- monoclinic potassium calcium tin sulfide (K$_2$CaSn$_2$S$_4$) (space group C2/m): DFT-HSE06 calculated E$_g$ 1.68 eV
- tetragonal LaPdAuSn$_2$ intermetallic (space group P4/nmm), (100) facet, 9.2 Å thick film: DFT-HSE06 calculated E$_g$ 0.00 eV
- Hf3Au5 (space group P4/mmm), (110) surface, 12.4 Å film: DFT-HSE06 calculated E$_g$ 0.00 eV
- tetragonal Sc$_3$Pd$_2$ intermetallic (space group P4/mbm), (100) facet, 3.6 Å thick film: MS1 calculated E$_g$ 0.00 eV
- tetragonal Pt$_2$La$_2$PAsO$_2$ (space group P4mm): DFT-PBEsol calculated E$_g$ 0.00 eV
- monoclinic In$_2$Rb$_2$As$_2$O (space group C2/m): DFT-r2SCAN calculated E$_g$ 1.25 eV
- tetragonal UNI (space group P4/nmm), isolated sheet, 2 ML: BEEF-vdW (remark: doubtful) calculated E$_g$ 0.00 eV
- cubic HfIrCuAl intermetallic (space group F$\bar{4}$3m): DFT-HSE06 calculated E$_g$ 0.00 eV
- tetragonal Zr$_5$C$_2$N$_3$ (space group I4/mmm): DFT-HSE06 calculated E$_g$ 0.00 eV
- monoclinic calcium lanthanum aluminum sulfide (CaLaAlS$_4$) (space group P2$_1$/m): PBEsol0 calculated E$_g$ 3.17 eV
- β-PbO2 (space group P42/mnm): optPBE-vdW calculated E$_g$ 0.00 eV [observed: optical gap = 1.7 eV (β)]
- monoclinic AlGaS$_2$Se (space group Cm), (010) facet, 7.5 Å thick film: HISS calculated E$_g$ 3.42 eV
- Ti2MoAu (space group Fm-3m), (110) surface, 6.7 Å film: DFT-PBEsol calculated E$_g$ 0.00 eV
- monoclinic cesium magnesium indium arsenide (CsMgInAs$_2$) (space group C2/m): N12-SX calculated E$_g$ 1.36 eV
- CaAgSb (space group Pnma), (010) surface, 9.1 Å film: DFT-r2SCAN calculated E$_g$ 0.63 eV
- orthorhombic dicobalt germanide (space group Pnma), (100) facet, 9.9 Å thick film: DFT-PBEsol calculated E$_g$ 0.00 eV [observed: bulk Co2Ge (hexagonal, P63/mmc): band gap = 0 eV (metallic, no gap)]